First-principles data

Task: estimate the r²SCAN + T-matrix and Boltzmann transport result for S on C's site in 4H-SiC [P63mc] (4H polytype, hexagonal (h) C site, charge +2, no free-carrier scattering, averaged over directions) (remark: this method missed its lab check on dopants that give free carriers; the defect's scattering is probably a little low).
Answer: k$_{L}$ (300 K, defect conc. 1e17 cm⁻³) 428 W/m·K, 300 K lattice thermal conductivity at a defect density of 1E18 cm-3 424 W/m·K, κ$_{L}$ at 300 K with 1 × 10¹⁹ defects/cm³ 392 W/m·K, κ$_{latt}$(300 K) at a defect concentration of 1×10²⁰ cm⁻³ 284 W/m·K and 300 K lattice thermal conductivity at a defect density of 1E21 cm-3 149 W/m·K